Task: estimate the HISS result for substitutional Al on the Si site in β-silicon nitride (P63/m) (net spin 1 μB at charge 0 and 0 μB at charge -1) (remark: such values missed their lab check).
Answer: PL band width W(0 K) for electron capture by the 0 state 0.70 eV

Task: estimate the HSE result for F on O's site in HfO2 (Pca21) (on the O site with 3 Hf neighbours at a mean 2.10 Å, net spin 1 μB at charge 0 and 0 μB at charge -1, in a metastable form at charge 0) (remark: one charge is never the lowest (negative U); such values missed their lab check).
Answer: PL FWHM (0 K, hole capture, initial charge -1) 0.48 eV

Q: What does DD-r2SCAN give for a vacancy of Si in zinc-blende SiGe (F-43m) (an ordered alloy, net spin 2 μB at charge 0 and 3 μB at charge -1, in a metastable form at charge 0) (remark: the spin is unsure; such values missed their lab check)?
A: The PL band width W(0 K) for electron capture by the 0 state is 0.09 eV and the PL FWHM (0 K, hole capture, initial charge -1) is 0.05 eV.

Q: What does HISS give for substitutional Au on the Ga site in wurtzite gallium nitride (net spin 3 μB at charge +1 and 2 μB at charge 0) (remark: such values missed their lab check)?
A: The PL band width W(0 K) for electron capture by the +1 state is 0.31 eV and the PL FWHM (0 K, hole capture, initial charge 0) is 0.33 eV.

Task: estimate the r²SCAN result for an oxygen divacancy in bixbyite indium oxide (net spin 1 μB at charge +3 and 0 μB at charge +2, in a metastable form at charge +3) (remark: one charge is never the lowest (negative U); the pair isn't bound at some charges; such values missed their lab check).
Answer: PL band width W(0 K) for electron capture by the +3 state 0.34 eV

Q: What does HISS give for a vacancy of O in HfZrO4 (Pc) (on the O site with 2 Hf + 2 Zr neighbours at a mean 2.19 Å, net spin 0 μB at charge 0 and 1 μB at charge -1, in a metastable form at charge 0) (remark: the host also self-traps holes; such values missed their lab check)?
A: The PL FWHM (0 K, hole capture, initial charge -1) is 0.51 eV.

Q: What does HISS give for a substitutional Al dopant adjacent to a substitutional Au dopant in diamond cubic silicon (net spin 1 μB at charge +1 and 2 μB at charge 0) (remark: the spin is unsure; such values missed their lab check)?
A: The PL band width W(0 K) for electron capture by the +1 state is 0.10 eV.

Task: estimate the HISS result for Pd on Zn's site in wurtzite ZnO (P63mc) (net spin 3 μB at charge +1 and 2 μB at charge 0) (remark: such values missed their lab check).
Answer: PL band width W(0 K) for electron capture by the +1 state 0.45 eV

Task: estimate the HSE result for substitutional W on the Si site in 4H-silicon carbide (on the quasi-cubic site of Si, net spin 0 μB at charge +2 and 1 μB at charge +1) (remark: such values missed their lab check).
Answer: PL band width W(0 K) for electron capture by the +2 state 0.38 eV and PL FWHM (0 K, hole capture, initial charge +1) 0.39 eV

Task: estimate the DD-r2SCAN result for the Si vacancy in zircon-type hafnium silicate (net spin 4 μB at charge +2 and 3 μB at charge +1, in a metastable form at charge +1) (remark: the same atoms are lower as another defect; such values missed their lab check).
Answer: PL band width W(0 K) for electron capture by the +2 state 0.51 eV

Q: What does HISS give for substitutional Zr on the Al site in 2H-aluminum nitride (net spin 1 μB at charge 0 and 2 μB at charge -1) (remark: such values missed their lab check)?
A: The PL FWHM (0 K, hole capture, initial charge -1) is 0.51 eV.

Q: What does r²SCAN give for a substitutional Cu dopant in diamond (carbon) (net spin 2 μB at charge -1 and 1 μB at charge -2) (remark: such values missed their lab check)?
A: The PL FWHM (0 K, hole capture, initial charge -2) is 0.19 eV.